According to r²SCAN+rVV10, the reaction SiCl4 → SiCl3* + Cl* (dissociative adsorption) on clean anatase TiO₂(101) (simulation box cross-sectional area: 1.16 nm2) has a saddle-point distance R(Si···O) of the bond formed in the reaction of 2.35 Å, a saddle-point distance R(Cl···Ti) of the bond formed in the reaction of 2.79 Å and a TS bond length of the scissile Si-Cl bond of 2.10 Å. According to r²SCAN+rVV10, the etch step (*Si)(*SiH)Si(OH)2 + H2O(g) + H2O(g) → (*Si)Si(OH)3 + *SiH2 + H2O(g) (H2O breaking the Si-Si chain bond, with a second H2O as the proton's relay; once the site has reacted with 1 H2O) on Si(110), with one H on each top Si atom (1.25 nm² cell) has a Si-O distance at the transition state (a bond that the reaction forms) of 1.71 Å, a O-H distance at the transition state (a bond that the reaction forms) of 1.07 Å, a Si-H distance at the transition state (a bond that the reaction forms) of 2.00 Å, an O-H distance at the TS (shorter of the two bonds cleaved) of 1.09 Å, an O···H distance in the TS, longer of the two bonds that break of 1.40 Å and a TS bond distance of the Si–Si bond cleaved in the reaction of 3.12 Å. At the r²SCAN+rVV10 level, the reaction O-SiH2(NEt2)* + H2O → O-SiH(NEt2)(OH)* + H2 (co-reactant's ligand exchange; following O-H* + SiH2(NEt2)2 → O-SiH2(NEt2)* + HNEt2; the grafted Si is bonded to one O of the surface) on OH-terminated α-cristobalite SiO₂(101) with 4.9 OH nm⁻² as single silanols (simulation box cross-sectional area: 1.63 nm2) shows a saddle-point distance R(Si···O) of the bond formed in the reaction of 1.78 Å, a saddle-point distance R(H···O) of the bond formed in the reaction of 1.24 Å, a d_TS(H-H) for the new bond of 0.97 Å, an interatomic O-H distance at the TS for the shorter of two bonds that break of 1.16 Å, a transition-state O-H bond length, longer of the two bonds broken of 1.22 Å and a TS bond length of the scissile Si-H bond of 1.67 Å. According to r²SCAN+rVV10, the reaction SiH(NMe2)3 → SiH(NMe2)2* + NMe2* (dissociative adsorption) on bare α-Al2O3(0001) (simulation box cross-sectional area: 1.37 nm2) has a saddle-point distance R(Si···O) of the bond formed in the reaction of 2.31 Å, a saddle-point distance R(N···Al) of the bond formed in the reaction of 1.93 Å and a TS bond length of the scissile Si-N bond of 1.89 Å.